PuCl3, freestanding sheet / PBEsol+U / magnetic moment 1.25 μ_B/atom
Hf5Fe4Ga (space group #123) / HISS / magnetic moment 0.13 μ_B/atom
TiW2CrN4 (space group P-6m2) / HSE06 (remark: doubtful) / magnetic moment 0.29 μ_B/atom
USbBi (space group #129) / HISS / magnetic moment 0.00 μ_B/atom
Cs2CrBr6 (space group #225), +1% uniaxial strain along [110] / r²SCAN / magnetic moment 0.27 μ_B/atom
CoPt7 (space group Fm-3m), spins alternating (001) planes / PBEsol (remark: doubtful) / magnetic moment 0.00 μ_B/atom
MgFePd6 (space group #123), -1% biaxial strain in the (001) plane / PBEsol / magnetic moment 0.50 μ_B/atom
UCo2Ni2Sn (space group Imm2), +3.6% biaxial strain in the (100) plane, other dimensions held / r²SCAN (remark: doubtful: the cells may be in different spin or electronic states, so their differences needn't come from the stated change) / magnetic moment 0.31 μ_B/atom